First-principles data

[DFT-HSE06] Hf₃Rh₆Zn₂Ga intermetallic (Immm): volume = 15.2 Å³ per atom